Formula; Space group; Case; Functional; Result
MgNi2; Fd-3m, no. 227; -; r2SCAN; theoretical band gap 0.00 eV
CrS; Cmcm, no. 63; -; r2SCAN; net magnetic moment 0.00 μB/atom
Ta5WTe4; C2/m, no. 12; NSP calculation; r2SCAN+rVV10; formation energy -0.26 eV/atom
BaGd2O4; Cmcm; -; r2SCAN; net magnetic moment 0.00 μB/atom
OsIrB2; Imm2, no. 44; -; r2SCAN; "density 15.99 g/cm³; energy above competing phases 32 meV/atom; cohesive energy 7.14 eV/atom; states at Fermi level 0.23 per eV per atom"
Ba2UO2(PO4)2; C2/m, no. 12; -; r2SCAN; "density 5.19 g/cm³; energy above competing phases 6 meV/atom; cohesive energy 6.08 eV/atom"
K2PtAs2; Cmcm; -; PBE; volume 29.1 Å³/atom
Mn8CoGa; Pmn2_1, no. 31; -; r2SCAN; "density 6.70 g/cm³; cohesive energy 3.42 eV/atom; states at Fermi level 0.60 per eV per atom"